* reaction Rh(acac)(cod)* → Rh(acac)* + cod* on Rh(111) precovered with 1.3 acac per nm², 1.57 nm² cell, acac: acetylacetonate, cod: 1,5-cyclooctadiene: optB88-vdW//rev-vdW-DF2 (remark: the same calculation in rev-vdW-DF2 missed its lab check on clean surfaces' barriers) activation barrier from the adsorbed reactant 2.17 eV, energy of the transition state relative to the gas-phase reactant -0.37 eV
* loss of one H atom from adsorbed CNH2 to the surface, forming CNH* and H*, on Al-terminated Ni2Al3(10-11): r2SCAN+rVV10//rev-vdW-DF2 (remark: the same calculation in rev-vdW-DF2 missed its lab check) activation barrier from the adsorbed reactant 1.85 eV
* reaction SiH3CH3* → CH3* + SiH3* on Ru/Si-terminated CsCl-type RuSi(110) precovered with 6.2 CO per nm², 0.97 nm² surface supercell: r2SCAN+rVV10//rev-vdW-DF2 (remark: the same calculation in rev-vdW-DF2 missed its lab check on clean surfaces' barriers; it may split as it lands; the surface itself rearranges) activation barrier from the adsorbed reactant 1.55 eV
* the reaction IrF6* → IrF5* + F* on Al/Ir-terminated IrAl(110) precovered with 7.8 H per nm², 1.02 nm² cell: RPBE//rev-vdW-DF2 (remark: the layer rearranges into a higher form than its reference, and a lower one may exist; an adsorbed state may be short-lived) activation barrier from the adsorbed reactant 0.00 eV